1. U₄BaO₁₀ (space group I4/mmm, tetragonal): r2SCAN+U formation energy from the elements -3.50 eV atom⁻¹